| Crystal | Symmetry | System | Method | Remark | Result |
|---|---|---|---|---|---|
| HgZnTe₂ | I-42d, no. 122 | - | N12 | - | wavenumber of the lowest-lying optical phonon at the Brillouin zone centre (negative if imaginary) 30.42 1/cm |
| SrMgOTe | P6₃mc, no. 186 | - | PBEsol | - | static dielectric constant ε0 10.3 |
| Y₃AsS₂ | P-3m1, no. 164 | - | HSE06 | doubtful: it includes the strain energy of another functional's geometry | enthalpy of formation -2.10 eV/atom |
| Zr3SSe5 | P3m1 | +1% biaxial strain in the (0001) plane | PET-OMat-S+D3(BJ) (machine-learned potential) | - | V/N 24.3 Å³ per atom |
| CsNaZnO2 | C2/c | - | MACE-MPA-0 (machine-learned potential) | - | V/N 17.5 Å³ per atom |
| K2ThSnS4 | P2/m | - | PBEsol | - | S-wave velocity of the polycrystalline material 2.331 km/s; ΘD (elastic) 256.4 K |
| Sn₅S₂Te₃ | Cm, no. 8 | +2% (001) biaxial strain, out-of-plane dimension fixed | PBEsol | - | E_strained − E_unstrained 5.908 meV per atom; mean in-plane stress σ∥ (positive = tensile) 1.619 GPa |
| InAl₂N₃ | P-3m1, no. 164 | pressurized to 9 GPa | PBEsol on HSE06 bands+SOC | - | electron mobility (directional average, 300 K) 481.2 cm2/V·s; μn (⊥ c, T = 300 K) 453.6 cm2/V·s; electron mobility along the c axis at room temperature 536.4 cm2/V·s; direction-averaged hole drift mobility at room temperature 52.20 cm2/V·s; hole mobility within the (001) plane at room temperature 35.04 cm2/V·s; mobility of holes in the c direction at room temperature 86.52 cm2/V·s |